First-principles data

compound	system	theory	remark	result
clean GaAs(110)	surface As atom (bonded to 3 Ga, and to Hf of the adsorbate; 0.3 Å below the adsorbate-free surface's top heavy atom) beside the adsorbed product of the step HfCl4 → HfCl3* + Cl*, coverage 0.74 per nm²	r2SCAN ΔSCF on r2SCAN+rVV10 geometries	its lab check passed, but had no case like this; the product may have lower forms	XPS chemical shift of As 3d5/2 from the substrate component 0.22 eV; As 3d5/2 XPS shift due to initial-state effects, measured from the substrate's own peak 0.01 eV; As 3d5/2 XPS shift due to final-state effects, measured from the substrate's own peak 0.21 eV
clean NiSi(010) (Pnma setting, b the shortest axis)	As atom (bonded to 3 H, and to Ni of the surface) of intact adsorbed AsH3, coverage 0.89 per nm²	RPBE ΔSCF on r2SCAN+rVV10 geometries	not checked against measurements; the thin slab distorts; the surface is metastable, as it has a lower form; at best metastable, as a reacted form is lower	As 3d5/2 CLS relative to As coordinated to 3 H in an isolated AsH<sub>3</sub> molecule, with the pre-adsorption surface work function added -1.75 eV
clean In<sub>0.5</sub>Ga<sub>0.5</sub>As(110)	surface As atom (bonded to 2 Ga and In; 0.2 Å below the surface's top heavy atom; one of 3 alike)	r2SCAN ΔSCF on r2SCAN+rVV10 geometries	its lab check passed, but had no case like this; the alloy is an ordered stand-in	XPS chemical shift of As 3d5/2 from the substrate component -0.18 eV; As 3d5/2 XPS shift due to initial-state effects, measured from the substrate's own peak -0.26 eV; As 3d5/2 XPS shift due to final-state effects, measured from the substrate's own peak 0.08 eV